First-principles data

1. OH adsorbed on bare Mo(110), coverage 0.89 per nm², intact: vdW-DF2 shortest bond from adsorbate O to surface Mo 2.19 Å
2. CH3O adsorbed on Mo/N-terminated β-Mo2N(001): rev-vdW-DF2 shortest bond from adsorbate O to surface Mo 1.95 Å, longest C-H bond length within the adsorbate 1.13 Å, C-O bond length within the adsorbate 1.39 Å